Calculated properties

Compound & Space group & Case & Theory & Remark & Principal ¹⁷⁷Hf hyperfine value (smallest in size) [MHz] & Principal ¹⁷⁷Hf hyperfine value (middle in size) [MHz] & Principal ¹⁷⁷Hf hyperfine value (largest in size) [MHz] \\
\hline
monoclinic HfO2 & P21/c & F on O's site next to In on Hf's site, charge +1, spin 1/2, on the O site with 3 Hf at a mean 2.08 Å, about C1 symmetry, nucleus: Hf with 7 O at 2.04 to 2.26 Å, 2.26 Å from the atom with the most spin & HSE06 & the isotropic part lacks core polarization & -12.1 & -12.9 & -14.3 \\